Simulation summary

Q: What does HSE06-D3(BJ)//r²SCAN+rVV10 give for the reaction SiHCl(g) + H* → SiH2Cl* (insertion in a surface bond) at a surface Si atom on (111)-oriented Si surface capped with H atoms (1.15 nm² cell) (remark: not checked against measurements)?
A: The adsorption energy E_ads of the reactant (negative = exothermic) is -0.86 eV and the energy of reaction from isolated reactants to product is -2.65 eV.